Computed values

r2SCAN+rVV10 gives a neutral As atom on Si's site in H-terminated Si(001)-(2×1) under −1.5% biaxial strain (surface cell area 2.29 nm²) (remark: this method missed its lab check) a ΔE_seg (L9 → L6), <0 favourable of 0.02 eV and a segregation energy from the ninth atomic layer to the top atomic layer, with that site's H gone to the gas as ½ H2 (negative if favourable) of -0.87 eV. HSE06-D3(BJ)//r2SCAN+rVV10 gives a neutral Ge atom on Si's site in H-terminated Si(001)-(2×1) under +3.0% biaxial strain (surface cell area 2.51 nm²) (remark: r2SCAN+rVV10 missed its lab check) a ΔE_seg (L9 → L6), <0 favourable of 0.00 eV.